[ωB97X-D3(BJ)] reactant complex of the gas-phase silylation Ru(CH2CHCH2)2(cod) + Si2H6 → Ru(CH2CHCH2)(SiH3)(cod) + SiH3CH2CHCH2, singlet; cod: 1,5-cyclooctadiene: r_Ru–C (bond cleaved in the reaction) = 2.21 angstrom, Ru-C Mayer bond order (bond broken by the reaction) = 1.75, length of the Si-Si bond cleaved in the reaction = 2.79 angstrom, Mayer bond index of the scissile Si–Si bond = 0.26, d(Ru–Si) for the bond formed by the reaction = 2.44 angstrom, Mayer bond order of the new Ru–Si bond made by the reaction = 0.75
[r2SCAN+rVV10] SiMe3(NHSiMe3) adsorbed on chlorinated monoclinic HfO2(-111), with 2.3 terminal Cl and 6.9 bridging Cl per nm², intact molecule, surface coverage 0.76 nm^-2: shortest non-bonded adsorbate H to surface Cl distance = 2.62 angstrom
[r2SCAN+rVV10] (101)-oriented alpha-cristobalite SiO2 with 4.9 Q3 Si-OH surface sites per nm², band of the O-H stretch of weakly hydrogen-bonded OH bonded to Si (the higher in wavenumber of 2 such; 2 modes per cell) at the reacting site after the step O-MoOCl3* + H → O-MoOCl2* + HCl (earlier: MoOCl4 binds at O-H and loses Cl as HCl), cell area 1.6 nm² (remark: the product may have lower forms): average interatomic distance in the bonds that stretch = 0.965 angstrom, Cartesian IFC between the bonded atoms in the bond direction = 48.4 eV/Å², H···O hydrogen-bond length = 2.52 angstrom
[HSE06 on r2SCAN geometries] amorphous oxide with a metal composition of In:Ga:Zn = 1:3:6, O atom (bonded to 4 Zn; 3.96 Å from the defect) at interstitial H (charge -1; as H on metal; nearest metals Zn at 1.7 Å, Ga at 1.9 Å, Zn at 2.1 Å, Ga at 2.4 Å and Zn at 2.9 Å) (remark: such values missed their lab check; a learned potential made the glass; usually not the lowest form at this charge): nuclear quadrupole coupling constant C_Q of ¹⁷O = 1.30 MHz
[r2SCAN+rVV10//rev-vdW-DF2] the reaction MoF5* → MoF4* + F* on Mo(110) precovered with 10.7 CO per nm², 1.12 nm² cell (remark: the same calculation in rev-vdW-DF2 missed its lab check on clean surfaces' barriers): forward barrier E_a,fwd, referenced to the adsorbed reactant = 0.40 eV
[LAK on r2SCAN geometries] diamond (space group Fd-3m) doped with 3.12 at.% substitutional silicon on carbon sites (5.5×10²¹ atoms/cm³), periodically repeated neutral dopants, lattice constants fixed at the undoped r2SCAN values, no SOC (remark: not checked against measurements): electron–dopant scattering potential (rms matrix element × cell volume) for states 1.25 Å⁻¹ apart and 0.34 eV from the band edge = 20 eV Å³
[RPBE//rev-vdW-DF2] surface reaction CHCHCCHO(ads) + O(ads) → CHCHCCO(ads) + OH(ads) on Rh(100): activation barrier with respect to the separately adsorbed reactants = 1.49 eV
[DFT-r2SCAN] gallium zinc oxide (amorphous, 2 Ga per 1 Zn), O atom (bonded to 3 Ga; 3.87 Å from the defect) at interstitial H (charge +1; as a hydroxyl; nearest metals Ga at 2.2 Å, Ga at 2.4 Å, Ga at 2.6 Å, Ga at 3.1 Å and Zn at 3.3 Å) (remark: such values missed their lab check; a learned potential made the glass): nuclear quadrupole coupling constant C_Q of ¹⁷O = 5.01 MHz, quadrupole asymmetry parameter η = 0.89
[HSE06 on r2SCAN geometries] amorphous oxide with a metal composition of In:Ga:Zn = 3:1:2, O atom (bonded to 2 In and 2 Zn; 3.65 Å from the defect) at interstitial H (charge +1; as a hydroxyl; nearest metals In at 2.4 Å, In at 2.4 Å, Ga at 2.4 Å, Zn at 2.6 Å and Zn at 3.2 Å) (remark: such values missed their lab check; a learned potential made the glass; the sign means little, as η is near 1): nuclear quadrupole coupling constant C_Q of ¹⁷O = 1.08 MHz
[DD-PBE0] interstitial O2 in amorphous InGaZnO_x (In:Ga:Zn = 2:1:2), adjacent to a void, where the charge 0 state is a triplet O2 molecule with no metal bound to either O (remark: a learned potential made the glass; not checked against measurements, and a related check on crystals missed; one site in one model; includes a lasting rearrangement of the glass): effective U parameter (correlation energy) = -0.65 eV
[RPBE//rev-vdW-DF2] reaction Si3H8* → SiH3SiH2* + SiH3* on Si-terminated PtSi(011) (axes b < a < c) precovered with 4.4 PF3 per nm², surface cell area 1.58 nm² (remark: the surface itself rearranges; the layer rearranges into a higher form than its reference, and a lower one may exist; an adsorbed state may be short-lived; the layer rearranges into a lower form than its reference; the layer has a lower arrangement that the search missed; the search may have missed a lower arrangement of the layer; only an estimate, as no saddle converged): reverse barrier referenced to the products adsorbed separately = 0.53 eV
[PBE0-D3(BJ)/SMD//B3LYP-D4] the aqueous cleavage of the Ge-H bond of GeH2(SiH3)-H (a cluster model of SiGe) by water (helped by H3PO4), 3 further explicit waters, etchant at 1 mol/L, direct path with no adduct (remark: this method missed its lab check; the change with temperature is unreliable; ωB97M-V's barriers for Ge and SiGe are far above those from measured etch rates): log10(k_Eyring/s⁻¹) per bond at 80 °C with 1 mol/L etchant = -10.6, log10(k_Eyring/s⁻¹) per bond at 160 °C with 1 mol/L etchant = -8.0
[r2SCAN on r2SCAN+rVV10 geometries] OSG (SiCOH) with one methyl group per three Si atoms (modeled as Si30C10O55H30), reaction Si-CH3 + CH3OH → Si-OCH3 + CH4 of one molecule with one Si-CH3 bond, typical bond of 1.83 Å, Si under attack with bonds to O at 1.61, 1.63, 1.65 Å and to C at 1.83 Å, leaving C bonded to 3 H and 1 Si, making 110°, 111° and 112° with the bond (remark: not checked against measurements; the glass is a bond-switching model): energy of the unreacted molecule adjacent to the bond vs. the isolated molecule and guest-free glass = -0.21 eV
[TASK on r2SCAN geometries] In2O3 (Ia-3) with Zr on 1.56% of the In sites (4.8×10²⁰ cm⁻³), periodic array of neutral dopants, site beside 6 O, at the undoped r2SCAN lattice, site symmetry 2, no spin-orbit coupling (remark: not checked against measurements; another form is close in energy, and other methods may prefer it): mean E − E_VBM of the Zr d level in the CB = 5.84 eV, lower edge of the Zr d level in the conduction band relative to the VBM = 5.47 eV, E_top − E_VBM for the Zr d level in the conduction band = 6.30 eV, proportion of states occupied in the conduction-band Zr d level = 0.0 %, Zr contribution to the Zr d-derived level in the conduction band = 42 %
[DD-r2SCAN] MgO in Fm-3m, Ti on Mg's site next to interstitial H, in its lowest form at each charge (remark: not checked against measurements): V_rel (q = -1, E_F = VBM) = 13.0 Å^3, relaxation volume in charge state -1 with the Fermi level at the conduction band minimum = 2.7 Å^3
[r2SCAN with semicore states] amorphous oxide with a metal composition of In:Ga:Zn = 4:1:1, In atom (bonded to 6 O at 2.03 to 2.39 Å), pristine, quenched model 6 (remark: such values missed their lab check, which had only other elements; a learned potential made the glass): ¹¹⁵In quadrupole coupling C_Q (eQV_zz/h) = -384 MHz
[HSE06-D3//r2SCAN+rVV10] C2H6 adsorbed on fluorinated bixbyite Y2O3(111), with 3.1 bridging F per nm², coverage 0.52 per nm², intact (remark: not checked against measurements): E_ads (negative for stable adsorption) = -0.53 eV
[r2SCAN+rVV10//rev-vdW-DF2] reaction Al(CH3CH(CH2)CH3)I* → Al(CH3CH(CH2)CH3)* + I* on Al/Cu-terminated η2-CuAl(001) (axes b < c < a) (remark: this method puts whole depositions too far uphill): ΔE_rxn (species adsorbed separately) = 0.05 eV
[DFT-HSE06] cubic GaAs, Ti interstitial (Ti_i), charge +1, spin 3/2, about Td symmetry, nucleus: Ga with 4 As at 2.45 to 2.46 Å, 4.71 Å from the atom with the most spin, mean of 12 alike (remark: the isotropic part lacks core polarization): ⁶⁹Ga principal hyperfine coupling constant (smallest in magnitude) = 7.42 MHz, intermediate-magnitude principal value of the ⁶⁹Ga hyperfine tensor = 7.62 MHz, principal value of A(⁶⁹Ga) with the greatest magnitude = 8.50 MHz
[DFT-PBEsol] Pt at the Σ3 (112)[1-10] symmetric tilt grain boundary in fcc Cu, one solute atom per 0.63 nm² (remark: the same calculation in r2SCAN missed its lab check): E_seg at the most favorable segregation site, relative to a substitutional site in bulk Cu (negative if bound) = -0.14 eV
[HSE06 on r2SCAN geometries] amorphous oxide with a metal composition of In:Ga:Zn = 5:1:6, Zn atom (bonded to 3 O and 1 H; to 4 O without the defect; 1.74 Å from the defect) at an O vacancy holding two H (charge +2; as one H on metal and a hydroxyl; the missing O was bonded to 1 In and 2 Zn; nearest metals Zn at 1.9 Å, Zn at 2.0 Å, In at 2.2 Å, Zn at 2.7 Å and Zn at 3.1 Å) (remark: such values missed their lab check; a learned potential made the glass): ⁶⁷Zn quadrupolar coupling constant C_Q = -31.6 MHz
[harmonic transition-state theory on r2SCAN+rVV10//rev-vdW-DF2] the reaction Al(C2H5)F* → AlF* + C2H5* on Al-terminated NiAl(100) (remark: the same calculation in rev-vdW-DF2 missed its lab check on barriers): log10 of the rate constant of the forward reaction in s⁻¹ at 200 °C = 6.5, log10 of the rate constant of the forward reaction in s⁻¹ at 300 °C = 7.5, log10 of the rate constant of the forward reaction in s⁻¹ at 400 °C = 8.3, log₁₀(k_−1/s⁻¹), reverse step, per site with θ = 1 for each reacting adsorbate, T = 300 °C = 4.5
[G0W0@ωB97X-D3(BJ)//ωB97X-D3(BJ)] gaseous Ga(SiH3), name: (silyl)gallium (remark: not checked against measurements): binding energy of occupied level 2 counted down from the HOMO, degenerate levels counted once = 12.0 eV, binding energy of occupied level 3 counted down from the HOMO, degenerate levels counted once = 12.8 eV, binding energy of occupied level 4 counted down from the HOMO, degenerate levels counted once = 17.2 eV, binding energy of occupied level 5 counted down from the HOMO, degenerate levels counted once = 26.5 eV
[RPBE//r2SCAN+rVV10] clean InN(000-1)-(2×2) with In adatoms, reaction Al(CH3)3(g) → Al(CH3)2* + CH3* (dissociative adsorption; Al(CH3)2 goes to the N rest atom and CH3 to the In adatom) at an adatom and the nearest rest atom (bare In and bare N), 1.30 nm² surface cell (remark: not checked against measurements): adsorption energy before reaction (negative if bound) = -1.26 eV, reaction energy with the separated reactants as the zero of energy, to the product = -2.33 eV